Compound & Symmetry & Method & Remark & ω$_{max}$(Γ) [1/cm] \\
\hline
rhombohedral Mg$_{2}$TiSiO$_{6}$ & R3 & SevenNet-0 (machine-learned potential) & without LO-TO splitting & 715 \\